DFT results

Compound	System	Theory	Remark	Energy of dissociation at 0 K [eV]
the gas-phase dissociation HOF⁺ → OH⁺ + F	-	ωB97M-V//ωB97X-D3(BJ)	not checked against measurements	2.49
gas-phase dissociation GaH2Et⁻ → GaH2 + C2H5⁻	-	ωB97M-V//ωB97X-D3(BJ)	not checked against measurements	3.34
OH⁻ + AlCl2 fragmentation channel of gas-phase AlCl2(OH)⁻	-	ωB97M-V//ωB97X-D3(BJ)	not checked against measurements	4.55
gas-phase reaction GeBr2I2⁻ → GeBr2I⁻ + I	-	ωB97M-V//ωB97X-D3(BJ)	not checked against measurements	0.95
the gas-phase dissociation RuCl2(CO)4⁺ → RuCl(CO)4 + Cl⁺	-	ωB97M-V//ωB97X-D3(BJ)	not checked against measurements	7.02
gas-phase dissociation MoO2(Me-amd)2⁻ (rearranged) → MoO2(Me-amd) + Me-amd⁻	Me-amd: N,N'-dimethylacetamidinato	ωB97M-V//ωB97X-D3(BJ)	not checked against measurements	2.03
gas-phase dissociation SiH(OMe)⁻ → SiH⁻ + OCH3	-	ωB97M-V//ωB97X-D3(BJ)	not checked against measurements	3.81
the gas-phase dissociation C2HF3⁻ → C2F3 + H⁻	parent molecule: trifluoroethylene	ωB97M-V//ωB97X-D3(BJ)	not checked against measurements; the ion is at best metastable	3.68
OH neutral loss (GaCl(OH)⁻ → GaCl⁻, gas phase)	-	ωB97M-V//ωB97X-D3(BJ)	not checked against measurements	4.54
gas-phase dissociation Al(NEt2)⁺ → Al + NEt2⁺ (rearranged)	-	ωB97M-V//ωB97X-D3(BJ)	not checked against measurements	1.16
gas-phase dissociation Hf(NEt2)⁺ → Hf + NEt2⁺ (rearranged)	-	ωB97M-V//ωB97X-D3(BJ)	not checked against measurements; an atom's spin-orbit lowering may be too small	3.16
gas-phase dissociation Htfac⁻ → CH3C(O)CHCCF3⁻ + OH	parent molecule: trifluoroacetylacetone (enol)	ωB97M-V//ωB97X-D3(BJ)	not checked against measurements	3.25